- water-induced rupture of the Ge–Ge bond in the model germanium cluster Ge(GeH3)(OH)2-GeH3 with the aid of NH3 in aqueous medium, 3 further explicit waters, etchant at 1 mol/L, associative path: ωB97M-V/C-PCM//B3LYP-D4 (remark: this method missed its lab check) Gibbs energy of the reactant complex relative to the separated reactants (25 °C) 23.5 kJ/mol, Gibbs energy of the first intermediate relative to the separated reactants (adduct, 25 °C) 50.2 kJ/mol, Gibbs energy of the second transition state relative to the separated reactants (Ge-Ge breaks, 25 °C) 87.2 kJ/mol, Gibbs energy of the second intermediate relative to the separated reactants (with the bond broken and a new group on the center, 25 °C) 81.9 kJ/mol, Gibbs energy of the third transition state relative to the separated reactants (H transfer, 25 °C) 98.3 kJ/mol, Gibbs energy of the product complex relative to the separated reactants (25 °C) 10.4 kJ/mol
- tetragonal P42/nmc Hf0.5Zr0.5O2 with Sn substituting 6.25% of the cations, clamped to the polar phase's (001) plane at 0% biaxial strain, in its own lowest orientation, one quasi-random Hf15Zr15Sn2O64 cell: PBEsol (remark: not checked against measurements) mean optical permittivity 5.32
- ZrO2:(Y,F) in the polar Pca2₁ phase, 12.5% cation-site Y and 6.25% anion-site F, stress-free, one quasi-random Zr28Y4O60F4 cell: LDA mean static permittivity (at fixed strain) 23.4, static permittivity along the long axis a (at fixed strain) 20.4, static permittivity along b (at fixed strain) 24.6, static permittivity along the polar axis c (at fixed strain) 25.1
- gas-phase reaction SiCl3N(C(CH3)(NCH(CH3)2))(CH(CH3)2) → CH3CH(CH3)NC(CH3)NC(CH3)CH3 + SiHCl3: transition-state theory on r2SCAN-D4//PBE0-D3(BJ) with Lindemann falloff (remark: the same calculation in ωB97M-V missed its lab check on main-group rates) log10 of the rate constant in s⁻¹ (300 °C, in 100 Pa of N2) -5.1
- zinc oxide (ZnO), magnesium substituting for zinc paired with a vacant zinc site (Mg_Zn–Va_Zn), charge -1, spin 1/2, about Cs symmetry, nucleus: Zn with 4 O at 1.96 to 1.98 Å, 3.55 Å from the atom with the most spin: DD-PBE0 on HSE06 geometries quadrupole coupling eQVzz/h of ⁶⁷Zn -1.99 MHz, net spin on the atom (in its Voronoi cell) -0.001 electrons
- vacancy-compensated Ga-doped Hf0.5Zr0.5O2 in the antipolar Pbca structure, 6.25% Ga on cation sites, 1.56% V_O on O sites, clamped to the polar phase's (111) plane at -1% biaxial strain, in its own lowest orientation, one quasi-random Hf15Zr15Ga2O63 cell: HSE06 on r2SCAN+rVV10 geometries (remark: not checked against measurements) energy relative to the polar Pca21 film 2.6 meV per formula unit
- aqueous conversion of [Co(C10H12N2O8)(H2O)]²⁻ (capped trigonal prismatic, quartet, ligand bound by 2 amine N and 4 carboxyl O) to [Co(C10H12N2O8)]²⁻ (octahedral, quartet, ligand bound by 2 amine N and 4 carboxyl O), balanced by liquid water; ligand, in any protonation state: ethylenediaminetetraacetate: r2SCAN-D4/SMD//B3LYP-D4 with no outer waters (remark: not checked against measurements) standard Gibbs energy change at 25 °C -9.9 kJ/mol
- ruthenium aluminide (RuAl) (Pm-3m), vacancy-mediated silver diffusion, on Ru's site, paired with a vacancy of Ru: PBEsol on r2SCAN geometries (remark: not checked against measurements) solute-vacancy binding energy (positive if they attract) 0.19 eV